First-principles data

At the DFT-PBE level, Fe2Cu2InAl [P-6m2, hexagonal] (fixed Pt2Cu2InAl cell) shows a net magnetization of 0.8 μB/atom. According to DFT-PBEsol, W4Mo3 [Fmm2, orthorhombic] (uniaxially strained by +1% along [010]) has a largest W–ligand distance in the first coordination shell of 2.740 Å and an average lateral strain of -0.293 %. According to DFT-PBE, MgZnO2 [P3m1] (+0.75% biaxial strain in the (11-20) plane) has a relative change in the (11-20) interplanar spacing of -0.733 %. At the MACE-MPA-0 (machine-learned potential) level, ScGa2AlO6 [P4/mmm] shows a lowest optical phonon frequency at Γ (imaginary shown as negative) of -291.1 cm^-1.